Compound & Symmetry & System & Theory & Remark & Result \\
\hline
RhAl (rhodium aluminide) & Pm$\bar{3}$m, cubic & Co solute, rich limits from the elemental reference phases or the onset of spontaneous vacancy formation, neglecting secondary compound phases & optB86b-vdW on r²SCAN geometries & the same calculation in r2SCAN missed its lab check & equilibrium E$_a$ for Al-vacancy-assisted diffusion from the ground-state site, Rh-rich 2.59 eV; Q (V_Al mechanism, equilibrium, Al-rich, from the most stable site) 6.98 eV \\
AuAl2 & Fm-3m & dissolved Bi, rich limits set by the pure elements or spontaneous vacancies, ignoring other compounds & PBEsol on r²SCAN geometries & the same calculation in r2SCAN missed its lab check; this route is in doubt & equilibrium E$_a$ for Al-vacancy-assisted diffusion from the ground-state site, Au-rich 1.58 eV; Q (V_Al mechanism, equilibrium, Al-rich, from the most stable site) 2.70 eV \\